Calculated properties

Crystal, Symmetry, Functional, K0 [GPa]
monoclinic Cu2SiS3, Cc, DFT (r2SCAN), 89
trigonal copper cobalt oxide Cu2Co3O5, P-3m1, r²SCAN+U, 177
Li2Bi4Se7, R-3m, r²SCAN+rVV10, 31
tetragonal bismuth zinc oxide Bi2ZnO6, P42/mnm, DFT (r2SCAN), 148